Computed values

cubic BaNbO3(110) on top of rhombohedral BaGeF6(01-12); r2SCAN+rVV10 with HSE06 band edges (remark: this method failed a lab check: a barrier's change between two metals on one substrate); electron barrier: 1.05 eV; hole barrier: 7.51 eV